Calculations on Ga2AlAsSb2 [Imm2] with WC (remark: doubtful: it includes the strain energy of another functional's geometry) yield an enthalpy of formation of -0.2 eV/atom.